{"compound": "gas-phase SnCl₂···Al(C₂H₅)₃ adduct formed prior to ligand exchange to Sn(C₂H₅)Cl and Al(C₂H₅)₂Cl", "system": "singlet", "method": "r2SCAN-D4//ωB97X-D3(BJ)", "remark": "not checked against measurements", "enthalpy relative to the separated reactants at 298 K [kJ mol⁻¹]": -57.5}